At the GGA-PBE level, the (0001) facet of intermetallic HfSn2 in P6222, hexagonal (12.6 Å film) (remark: doubtful: it includes the strain energy of another functional's geometry) shows a surface energy of 1.1 J/m².

According to r²SCAN, the (010) facet of intermetallic Ir3Rh in C2/m, monoclinic (8.1 Å film) (remark: doubtful: it includes the strain energy of another functional's geometry) has a surface energy of 3.0 J/m².

At the CHGNet 0.3.0 (machine-learned potential) level, the (100) facet of TiSiGe in C2/m, monoclinic (20.6 Å film) shows a surface energy of 0.8 J/m².

At the LAK level, the (100) facet of rutile-type SiO2 (10.5 Å film) (remark: doubtful: it includes the strain energy of another functional's geometry) shows a surface energy of 1.3 J/m². As measured, SiO2 (phase not stated) has a mean surface energy of 0.287 J/m² (surface free energy in vacuo).